Computed values

formula; case; functional; remark; lowest single-hop vacancy migration barrier, charge +2 [eV]
O-vacancy defect in low-density a-InGaZnO4 (5.53 g cm⁻³); site average; HISS; "a learned potential made the glass; not checked against measurements"; 0.76